First-principles data

## Pd2InS3 [P-3m1, No. 164]
r2SCAN meta-GGA results
mean Bader charge (Pd): 0.31 e
mean Bader charge (In): 0.94 e
mean Bader charge (S): -0.52 e

## BaFe3(PO4)3 [Imma, No. 74]
r2SCAN+U results
mean Bader charge (Ba): 1.69 e
mean Bader charge (Fe): 1.71 e
mean Bader charge (P): 3.87 e
mean Bader charge (O): -1.54 e

## PaZrMoO6 [P-31c, No. 163]
r2SCAN+U results
mean Bader charge (Pa): 2.93 e
mean Bader charge (Zr): 2.63 e
mean Bader charge (Mo): 2.05 e
mean Bader charge (O): -1.27 e

## NdPd2Si [Pnma]
r2SCAN meta-GGA results
mean Bader charge (Nd): 1.59 e
mean Bader charge (Pd): -0.79 e
mean Bader charge (Si): 0.00 e

## C4H6O6 [P-1]
r2SCAN+rVV10 results
mean Bader charge (C): 1.13 e
mean Bader charge (H): 0.46 e
mean Bader charge (O): -1.22 e

## InZr5S8 [C2/m, No. 12]
r2SCAN meta-GGA results
mean Bader charge (In): 0.70 e
mean Bader charge (Zr): 1.91 e
mean Bader charge (S): -1.28 e

## RbAcSeS [R3m, No. 160]
r2SCAN+rVV10 results
mean Bader charge (Rb): 0.80 e
mean Bader charge (Ac): 2.03 e
mean Bader charge (Se): -1.40 e
mean Bader charge (S): -1.44 e

## HfRhAl [Pnma, No. 62]
r2SCAN meta-GGA results
mean Bader charge (Hf): 1.60 e
mean Bader charge (Rh): -3.10 e
mean Bader charge (Al): 1.50 e